Simulation summary

Ru3Zr5 in P4/mmm was studied in r2SCAN, where its resistivity times mean free path along worst axis equals 50.9 ×10⁻¹⁶ Ω m².